r²SCAN+rVV10 predicts that an O vacancy near the SiO₂/4H-SiC interface on the polar basal-plane faces (5.2 Å into the amorphous SiO2 from interface 1, the Si face, (0001), of 4H-SiC against SiO2, total charge 0, reaction: Si-Si + NH3 → Si-NH2 + H-Si) (remark: one path at one site in one model; an end point may not be fully relaxed; not checked against measurements) has a relative energy of the final state (zero: separated neutral site and NH₃ gas molecule) of -1.73 eV.

RPBE predicts that an O vacancy near the SiO₂/Si₀.₇₅Ge₀.₂₅(001) interface, with Si₀.₇₅Ge₀.₂₅ strained to Si (2.0 Å into the amorphous SiO2 from interface 1, total charge 0, reaction: Si-Si + NH3 → Si-NH2 + H-Si) (remark: one path at one site in one model; an end point may not be fully relaxed; may include a change elsewhere in the stack; the path dips below its end; not checked against measurements) has a relative energy of the final state (zero: separated neutral site and NH₃ gas molecule) of 0.82 eV.